Computed values

## Cs2MoOCl5 in I4mm
PBEsol+U results
net magnetization: 0.11 Bohr magnetons per atom

## Ti₃Zn₂Cd in Cmmm
BLYP results
net magnetization: 0.20 Bohr magnetons per atom

## VTl₂F₄ in I4/mmm, +0.8% (001) biaxial strain
r2SCAN results
net magnetization: 0.43 Bohr magnetons per atom

## In₂MnZnF₆ in Fm3̄m, +1% (110) biaxial strain
OFR2 results
net magnetization: 0.50 Bohr magnetons per atom

## Nd₂Ir₃Pt in R3̄m
PBEsol results
net magnetization: 1.06 Bohr magnetons per atom

## ReAg₈ in I4/mmm
PBEsol results
net magnetization: 0.18 Bohr magnetons per atom

## Ba₃Ti₂Te₆ in I4/mmm
LDA results
net magnetization: 0.10 Bohr magnetons per atom

## NaCrTiS₄ in Cm, at a pressure of 5 GPa
HSE06 results
net magnetization: 0.43 Bohr magnetons per atom

## NaCeSe₂ in R3̄m
HSE06 results
net magnetization: 0.25 Bohr magnetons per atom

## MnZnCl₂ in C2/m
HSE06 results
remark: doubtful: it relaxed to a cell whose proportions differ from the given one's by over 8%
net magnetization: 0.00 Bohr magnetons per atom

## RbCrF₆ in R3̄, -3.6% (0001) biaxial strain
r2SCAN+SOC results
net magnetization: 0.12 Bohr magnetons per atom

## TaMoS₃Te in P3m1, under biaxial strain of +2% in the (0001) plane, other dimensions fixed
LDA results
net magnetization: 0.00 Bohr magnetons per atom